According to r2SCAN+U (on a learned potential's structures, which DFT didn't relax again where its forces were small, with any size correction from that potential's own relaxations), SrCrF4 (space group I4/mcm) (ion: F, by: vacancy, directions: 1) has a F vacancy migration barrier along the lowest-energy path of 0.392 eV.